Calculated properties

Task: estimate the r2SCAN meta-GGA result for Al4PAs2Sb [R3m] (+0.5% uniaxial strain along [0001]).
Answer: minimum optical phonon frequency ω_min at the Γ point (imaginary modes negative) 53.94 cm-1

Q: What does DFT (PBE) give for Cu3TeS3Cl [No. 160] (biaxial ε_∥ = +0.8%, (0001) plane)?
A: The E(ε) − E(0) is 0.676 meV atom⁻¹ and the mean in-plane stress (negative in compression) is 0.766 GPa.

Q: What does DFT (PBEsol) give for MgHf2O5 [No. 63] (+0.75% [001] uniaxial strain)?
A: The m_e* is 0.47 m₀.

Q: What does DFT (PBEsol) give for PbSi5 [P3m1]?
A: The E_form is 0.24 eV per atom.